formula & theory & remark & relative energy of substitutional Pd, referenced to the most stable Pd state there [eV] & relative energy of the substitutional Pd–vacancy pair on Ru sites, referenced to the most stable Pd state there [eV] \\
\hline
Pd diffusion in bulk hcp Ru & RPBE & the same calculation in r2SCAN missed its lab check & 0.00 & 2.43 \\